At the r²SCAN+rVV10 level, a free-standing slab model of the (011) surface of polar orthorhombic Pmn2_1 HfO$_2$ containing 5 cation layers (indexed on a 3.4 × 5.1 × 3.8 Å cell, with 1 × (OH⁻ added on the positive face and H⁺ added on the negative face) per 43 Å² cell, faces named by its polarization as cut) (remark: not checked against measurements; the film left that phase as it relaxed, and what it became depends on the search) shows an ECoN in cation layer 1 (numbered from the positive face of the polarization) of 5.9, an ECoN in cation layer 2 (numbered from the positive face of the polarization) of 6.9, an ECoN in cation layer 3 (numbered from the positive face of the polarization) of 6.7, an ECoN in cation layer 4 (numbered from the positive face of the polarization) of 6.8 and an ECoN in cation layer 5 (numbered from the positive face of the polarization) of 6.3.
At the r²SCAN+rVV10 level, a freestanding (100)-oriented ZrO$_2$ thin film 8 cation layers thick, cut from the ferroelectric orthorhombic Pca2_1 phase (c-axis polarization, substitution of 2 F for one O on both sides of the slab (2 per side, cell area 26 Å²)) (remark: not checked against measurements) shows a CN_eff (cation layer 1 from the surface, two-face average) of 6.5, a CN_eff (cation layer 2 from the surface, two-face average) of 6.8, a CN_eff (cation layer 3 from the surface, two-face average) of 6.8 and a CN_eff (cation layer 4 from the surface, two-face average) of 6.8.
According to r²SCAN+rVV10, a slab model of the tetragonal Hf$_{0.5}$Zr$_{0.5}$O$_2$ (101) surface (P42/nmc, free-standing, 3 cation layers) (indexed on a 3.6 × 3.6 × 5.2 Å cell, Hf and Zr in alternate planes, in-plane lattice relaxed, with areas as cut, bare) (remark: not checked against measurements; the film left that phase as it relaxed, and what it became depends on the search) has a CN_eff (cation layer 1 from the surface, two-face average) of 6.9 and a CN_eff (cation layer 2 from the surface, two-face average) of 7.9.